Calculated properties

We ran ωB97M-V//ωB97X-D3(BJ) on the gas-phase abstraction Si(CH3)4 + CF3 → Si(CH2)(CH3)3 + CHF3 and found that its molar reaction enthalpy Δ$_r$H at T = 298 K is -20.3 kJ/mol, its Gibbs free energy change for the reaction at 100 °C and 1 bar is -30.4 kJ/mol, its Gibbs free energy change for the reaction at 200 °C and 1 bar is -32.8 kJ/mol, its Gibbs free energy change for the reaction at 300 °C and 1 bar is -35.1 kJ/mol and its Gibbs free energy change for the reaction at 400 °C and 1 bar is -37.4 kJ/mol.
We ran G0W0@ωB97X-D3(BJ)//ωB97X-D3(BJ) on gaseous ScCl3(PMe3) (name: trichloro(trimethylphosphine)scandium) (remark: not checked against measurements) and found that its binding energy of occupied level 1 counted down from the HOMO, degenerate levels counted once is 10.3 eV, its binding energy of occupied level 2 counted down from the HOMO, degenerate levels counted once is 10.9 eV, its binding energy of occupied level 3 counted down from the HOMO, degenerate levels counted once is 11.5 eV, its binding energy of occupied level 4 counted down from the HOMO, degenerate levels counted once is 11.9 eV, its binding energy of occupied level 5 counted down from the HOMO, degenerate levels counted once is 12.6 eV and its binding energy of occupied level 6 counted down from the HOMO, degenerate levels counted once is 13.0 eV.